Computed values

Q: What does GAM give for BeHgCdTe3 (Imm2)?
A: The harmonic mean of the directional hole effective masses is 0.120 m0.